compound	symmetry	case	method	ΔHf [eV/atom]	measured
Li2Se (dilithium selenide)	I41md	-	r²SCAN	-1.25	Li2Se (Fm-3m): formation enthalpy -419.2 kJ/mol (298.15 K)
GaHfSbO6	P21/c	spin polarisation off	r2SCAN+rVV10	-2.51	-
Na3Ba3GaAs4	P63mc	-	r²SCAN	-0.99	-
TiAg5Hg	P4/mmm	-	r²SCAN	0.16	-
YPSe3	P21/c	-	r2SCAN+rVV10	-1.05	-
K2Cd2OTe2	I4/mmm	-	PBEsol	-0.83	-
CoAl2Se4	P-42c	-	r2SCAN+rVV10	-0.79	-
Ni3SnTe4	R3m	-	r2SCAN+rVV10	-0.27	-
Be4Al5V3O16	P21/m	-	r2SCAN+U	-3.07	-
ScFeAl	Imma	-	PBEsol	-0.39	-
Ni2Pd3	P4/nmm	-	r²SCAN	0.03	-
FrK2As	Fm-3m	-	PBEsol	-0.25	-
Ta6Re4Au	I4/mmm	-	r²SCAN	-0.35	-
CuPd2F6	C2/m	-	r²SCAN	-1.44	-
SiO (silicon(II) oxide)	C2	-	r²SCAN	-2.22	SiO (amorphous): formation enthalpy -445.6 kJ/mol (298 K)
FeCrO3	R3c	-	r2SCAN+U	-2.03	-
NiPtGeO5	Cc	-	r2SCAN+U	-1.23	-
MnAl12	Im-3	-	r²SCAN	-0.07	-
KMn2Zn2P3	R-3m	-	r²SCAN	-0.45	-
Zr6ZnO	P-1	-	r²SCAN	-0.76	-
CaRu2	Fd-3m	-	r²SCAN	0.10	-
NiGa2Sb3	Imm2	-	r2SCAN+rVV10	0.00	-
CuMnWO5F	Pna21	-	r2SCAN+U	-1.92	-
SnSb2Se3S	P21/m	-	r2SCAN+rVV10	-0.34	-